We ran r2SCAN+rVV10 on Sr2RuSi (P4/nmm) and found that its ρ is 3.99 g/cm^3, its crystal binding energy relative to isolated atoms is 4.30 eV atom⁻¹ and its density of states at the Fermi energy is 0.75 per eV per atom.
We ran r2SCAN+rVV10 on RhSbO4 (No. 109) and found that its ρ is 7.20 g/cm^3, its energy relative to the most stable decomposition products is -43 meV/atom and its crystal binding energy relative to isolated atoms is 4.70 eV atom⁻¹.
We ran r2SCAN+U on Ag8Cr3O13 (No. 81) and found that its ρ is 5.70 g/cm^3.
We ran optB86b-vdW on Nb2CCl2 (No. 166) and found that its ρ is 5.34 g/cm^3 and its density of states at the Fermi energy is 0.284 per eV per atom.
We ran r2SCAN+rVV10 on Cs2SnBrF5 (No. 107) and found that its ρ is 4.62 g/cm^3, its energy relative to the most stable decomposition products is 50 meV/atom and its crystal binding energy relative to isolated atoms is 3.97 eV atom⁻¹.
When RbLuSe2 (No. 194) is calculated with r2SCAN+rVV10, the ρ is 5.98 g/cm^3, the energy relative to the most stable decomposition products is -188 meV/atom and the crystal binding energy relative to isolated atoms is 4.66 eV atom⁻¹.
When CsSrCu4Si2 (No. 194) is calculated with r2SCAN+rVV10, the ρ is 5.12 g/cm^3, the crystal binding energy relative to isolated atoms is 3.81 eV atom⁻¹ and the density of states at the Fermi energy is 0.154 per eV per atom.
We ran r2SCAN+rVV10 on Bi2MgS4 (No. 8) and found that its ρ is 5.39 g/cm^3, its energy relative to the most stable decomposition products is 67 meV/atom and its crystal binding energy relative to isolated atoms is 3.47 eV atom⁻¹.
We ran r²SCAN on Nd2O2(CN2) (No. 194) and found that its ρ is 5.45 g/cm^3 and its energy relative to the most stable decomposition products is -68 meV/atom.
When BaTi2Rh2 (I4/mmm) is calculated with r²SCAN, the ρ is 6.60 g/cm^3, the energy relative to the most stable decomposition products is 188 meV/atom, the crystal binding energy relative to isolated atoms is 4.92 eV atom⁻¹ and the density of states at the Fermi energy is 0.74 per eV per atom.
We ran r²SCAN on Ni4Ga5Sn (No. 156) and found that its ρ is 8.17 g/cm^3, its energy relative to the most stable decomposition products is 20 meV/atom, its crystal binding energy relative to isolated atoms is 3.97 eV atom⁻¹ and its density of states at the Fermi energy is 0.25 per eV per atom.
When RhB (No. 187) is calculated with r2SCAN+rVV10, the ρ is 9.16 g/cm^3, the energy relative to the most stable decomposition products is 154 meV/atom, the crystal binding energy relative to isolated atoms is 6.34 eV atom⁻¹ and the density of states at the Fermi energy is 0.35 per eV per atom.